First-principles data

Ta2Si in I4/mcm, Si-site vanadium, 1-in-8 replacement | r²SCAN+SOC | ΔE_sub 2.36 eV
GaB3P4 in Amm2 | PET-MAD-S 1.6 (machine-learned potential) | longitudinal sound velocity v_l (polycrystalline) 8.545 km/s | aggregate shear-wave velocity V_S 5.014 km/s | Debye characteristic temperature from elastic data 680.0 K
Y2SbTe(11-20) in R-3m, 8.6 Å thick film | DFT-HSE06 | calculated energy band gap 0.00 eV
TiNi4P2(001) in P42/mnm, 8.8 Å thick film | DFT-HSE06 | average DOS within approximately ±0.2 eV of the Fermi level 0.528 states/eV per atom
BaCuBiSe3(010) in P21/m, 6.2 Å thick film | AM05 (remark: doubtful: it includes the strain energy of another functional's geometry) | E_surf 0.57 J/m2
RhCo5Ni in Cm | DFT-PBEsol | a-axis length 4.342 Å | unit-cell edge length b 2.513 Å | c lattice constant 14.20 Å | D_calc 9.831 g/cm³ | average nearest-neighbour interatomic distance 2.442 Å | Rh–neighbour distance averaged over the 12 closest atoms 2.547 Å
Y3PdZn3Si2 in P31m, neutral Pd self-interstitial (Pd_i), vs. pure elements, 27 atoms/cell | DFT-PBEsol | formation enthalpy 1.25 eV
Ru3Ga2Al in Cmmm, (100) surface, 4.2 Å film | AM05 | workfunction 4.42 eV
NbNi2, (001)-oriented film, approximately 11 Å thick, indexed in the ordered unit cell, with Ti on the outermost Nb sites | DFT-PBEsol | workfunction 4.50 eV
BaNiO3 in P63mc, Ba-site Sc (Sc_Ba), 1-in-6 replacement | LDA+U | M_tot per cell 1.001 μB | highest spin magnetic moment among all atomic sites 0.510 μB
HgZn2Te3 in Cm, neutral Hg vacancy (site 1 of 2), 36-atom cell | DFT (LDA) (remark: doubtful) | M_tot per cell 0.153 μB | highest spin magnetic moment among all atomic sites 0.021 μB
Y5Si3 in P63/mcm, Si-site Zn (Zn_Si), 1-in-12 replacement | DFT-r2SCAN | average DOS within approximately ±0.4 eV of the Fermi level 0.625 states/eV per atom
Co4ZnGa3 in P4/mmm, neutral Zn vacancy (V_Zn), vs. pure elements, 32 atoms/cell | DFT-PBEsol | formation enthalpy 2.53 eV
SrZn2, (10-11)-oriented film, about 14 Å thick, with europium in place of the outermost strontium | HISS | magnetization M 1.11 μB/atom
InPd4Sb3 in Imm2 | DFT (LDA) (remark: doubtful: it includes the strain energy of another functional's geometry) | ΔH_f -0.40 eV/atom
Sc2MoCr in P4mm, neutral Mo vacancy, 32-atom cell | DFT (LDA) | average DOS within approximately ±0.4 eV of the Fermi level 1.178 states/eV per atom
MoAl5 in R-3c, Mo-site Zn (Zn_Mo), 25% Zn-doped | DFT-HSE06 | average DOS within approximately ±0.4 eV of the Fermi level 0.296 states/eV per atom
MoBiF6 in R-3 | DFT-HSE06 | magnetization M 0.38 μB/atom
GaAl5P5As in Pm, P-site Sb (Sb_P) (site 3 of 5), 1-in-10 replacement | r²SCAN+D3(BJ)-ATM | calculated widest gap in the density of states around E_F 1.327 eV | calculated gap between the highest occupied and lowest unoccupied levels 1.327 eV
La2Fe3 in P-3m1 | PET-OMat-S (machine-learned potential) (remark: doubtful: it relaxed to a cell whose proportions differ from the given one's by over 8%) | V/N 24.8 Å³ per atom
ZrFeP in Pnma | DFT-PBEsol | V/N 13.5 Å³ per atom
Ni2CuAl2(11-20) in R3m, 8.0 Å thick film | DFT-r2SCAN | E_surf 1.72 J/m2
Ca2BiSbO6 in R3, neutral Ca-on-Sb antisite, 40-atom cell | DFT-r2SCAN | M_tot per cell 3 μB | highest spin magnetic moment among all atomic sites 0.318 μB
ordered AgTe0.5S0.5 in Cmc21 | DFT-r2SCAN | calculated energy band gap 0.00 eV